Calculated properties

Within HSE06, Cd1 Hg2 Te3 [Cmc2₁, #36] is found to have an E_form of -0.4 eV/atom.